| Crystal | Space group | Functional | Remark | Result |
|---|---|---|---|---|
| CaPdH | Cmcm | r2SCAN | - | cell volume per atom 15.9 Å^3/atom |
| Cs2NaInBr6:Mo³⁺ at 1 GPa | - | embedded-cluster CASCI(3,5) on r2SCAN orbitals | - | ²E energy above the ground state 1.219 eV; ⁴T_2 absorption energy 2.388 eV; ΔE_Stokes of ⁴T_2 0.484 eV; energy of the emitted photon 1.219 eV |
| Hf(HPO₃)₂ | P2₁/c | DD-r2SCANH with spin-orbit coupling | - | computed band gap 9.88 eV |
| (101̄0) ThBe₂ surface | P6/mmm | r2SCAN | - | surface energy γ 1.73 J/m² |
| (101) IrPtSi₃ surface | Pnma | r2SCAN | - | surface energy γ 1.71 J/m² |
| BaSiAs₂ | I4̄m2 | r2SCAN | - | ΔE_f -0.63 eV atom⁻¹ |
| Ni₇Cd₂B₇ | Cmcm | r2SCAN | - | magnetic moment per atom 0.00 μB per atom |
| VCrB₄ | Immm | r2SCAN | the magnetic order is undecided | highest magnetic moment on any atom 1.98 Bohr magnetons; magnetization 0.00 T; abs(P(E_F)) 0.0 %; magnetic energy difference ΔE = E_other − E_FM (lowest-energy other order) 0.0 meV per magnetic atom |